Simulation summary

According to HSE06 hybrid DFT, Ga<sub>Sb</sub><sup>×</sup> (site 3 of 6) in InGa<sub>5</sub>Sb<sub>6</sub> (#1) (24-atom cell) has a calculated HOMO-LUMO gap of 0.000 eV.
At the r²SCAN+D3(BJ) level, Ge<sub>Nb</sub> in niobium pentoxide (#2) (1 in 8) (remark: doubtful: it includes the strain energy of another functional's geometry) shows a substitutional energy of 6.2 eV.
At the HSE06 hybrid DFT level, Mg<sub>3</sub>WO<sub>6</sub> (#148) shows a lattice parameter a of 8.611 angstrom and a cell length c of 10.17 angstrom.
According to HSE06 hybrid DFT, V substituting for W in WO3 (P4/nmm) (1 in 8) has a calculated widest gap in the density of states around E<sub>F</sub> of 2.128 eV and a calculated HOMO-LUMO gap of 0.000 eV. Measurements on undoped WO3 (P21/c) find a band gap of 2.8 eV (approximate).
At the mBEEF level, Ru<sub>Sn</sub> in alpha-PbO2-type tin dioxide (1 in 8) shows a total spin moment m<sub>s</sub> of the cell of 2 μ_B.
At the HSE06 hybrid DFT level, CaMgF<sub>4</sub> (#123) shows a calculated E<sub>gap</sub> of 8.5 eV.
At the DFT (PBEsol) level, Hf<sub>4</sub>C<sub>2</sub>AsSe (#187) shows an E<sub>f</sub> of -1.1 eV atom⁻¹.
At the DFT (PBEsol) level, Mg4IrPtAl2 (P-6m2) shows a lattice parameter a of 4.342 angstrom and a cell length c of 8.537 angstrom.
According to rev-vdW-DF2, WMo<sub>2</sub>Se<sub>6</sub> (#8) has an E<sub>f</sub> of -0.6 eV atom⁻¹.
According to r2SCAN meta-GGA, the (10-10) surface of La2Rh3Zn (P63/mmc) (14.5 Å film) has a nearest-neighbor distance averaged over all atoms of 2.713 angstrom, a vertical distance between the film's topmost and bottommost nuclei of 13.22 angstrom and a minimum interatomic distance of 2.524 angstrom.
At the DFT (PBEsol) level, Sc<sub>4</sub>FeTe (#15) shows an E<sub>f</sub> of -0.5 eV atom⁻¹.
According to DFT (PBEsol), the (010) surface of SrPd2Al (Pmmn) (13.8 Å film) (remark: doubtful) has a density of states within about 0.2 eV of the Fermi energy of 0.400 states/eV per atom.
According to r2SCAN meta-GGA, Te<sub>Se</sub> (site 1 of 6) in a sheet of WMo<sub>4</sub>S<sub>4</sub>Se<sub>6</sub> (1 in 12) (remark: doubtful) has a CBM depth below vacuum of 4.3 eV.
At the HISS level, As substituting for Te (next to 3 Hf) in a sheet of Hf3SnSe6Te2 (1 in 6) shows a density of states within about 0.4 eV of the Fermi energy of 0.126 states/eV per atom.
At the HSE06 hybrid DFT level, IrSb<sub>2</sub> (#14) shows a calculated E<sub>g</sub>^dir of 1.103 eV.
According to r²SCAN+SOC, V<sub>La</sub><sup>×</sup> (16-fold site) in La<sub>4</sub>SbN<sub>2</sub> (#11) (28-atom cell, from the pure elements) (remark: doubtful: it includes the strain energy of another functional's geometry) has an E<sub>form</sub> of 2.0 eV.
According to DFT (PBEsol), Eu2H3Cl (P-3m1) has a maximum spin magnetic moment on a single atom of 6.638 μ_B.
At the MACE-MPA-0+D3(BJ) (machine-learned potential) level, Rb<sub>2</sub>TlTb<sub>3</sub>S<sub>6</sub> (#12) shows an E<sub>f</sub> of -1.9 eV atom⁻¹.
According to r²SCAN+SOC, Ga<sub>In</sub> in Sr<sub>2</sub>Cu<sub>3</sub>InGe<sub>4</sub> (#115) (1 in 4) (remark: doubtful: it includes the strain energy of another functional's geometry) has a substitutional energy of -0.1 eV.
At the DFT (PBEsol) level, La<sub>2</sub>PtAl (#160) (remark: without LO-TO splitting) shows a highest-frequency Γ mode without LO–TO splitting of 293 1/cm.
At the HSE06 hybrid DFT level, Ba<sub>4</sub>CuAu<sub>2</sub> (#12) shows an E<sub>f</sub> of -0.4 eV atom⁻¹.
According to r2SCAN meta-GGA, ZrTa<sub>2</sub>Ir<sub>2</sub>Ga<sub>2</sub> (#166) has an E<sub>f</sub> of -0.6 eV atom⁻¹.
At the HSE06 hybrid DFT level, MgCd<sub>2</sub>Cu (#69) shows a calculated E<sub>gap</sub> of 0.0 eV.
According to HSE06 hybrid DFT, CoPd<sub>3</sub>Si<sub>4</sub> (#6) has a density of states within about 0.4 eV of the Fermi energy of 0.204 states/eV per atom.
At the r2SCAN meta-GGA level, S<sub>As</sub> in K<sub>2</sub>Ca<sub>2</sub>PAs (#99) (1 in 4) shows a lattice parameter a of 5.103 angstrom, a cell length c of 7.557 angstrom, a mean distance between the dopant and its 5 nearest neighbours of 2.900 angstrom and a ΔV/V (per-atom volumes) of 1.582 %.
At the mBEEF level, Sr<sub>2</sub>Ag<sub>4</sub>ZnAl<sub>3</sub> (#115) shows a density of states within about 0.4 eV of the Fermi energy of 0.519 states/eV per atom.
At the r2SCAN meta-GGA level, the (010) surface of IrGaAl4 (I41/amd) (6.3 Å film) shows a workfunction of 4.6 eV.
According to HISS+SOC, Cu2HfSe3 (P21/m) (remark: doubtful) has a directionally averaged hole effective mass (harmonic mean) of 0.747 m_0.
At the DFT (PBEsol) level, WPt5Cu4 (P4/mmm) shows a lowest zone-center optical phonon frequency (negative if imaginary) of 42.50 1/cm.
According to r2SCAN meta-GGA, the sodium ozonide(010) surface (#44) (13.5 Å film) has a surface energy per unit area of 0.6 J/m^2.
According to DFT (PBEsol), the TiAlNb<sub>2</sub>C<sub>4</sub>(010) surface (#12) (6.2 Å film) has a workfunction of 4.0 eV.
According to MACE-MPA-0 (machine-learned potential), V<sub>As</sub><sup>×</sup> in Ni<sub>9</sub>Ge<sub>2</sub>As (#123) (48-atom cell, from the pure elements) has an E<sub>form</sub> of 2.1 eV.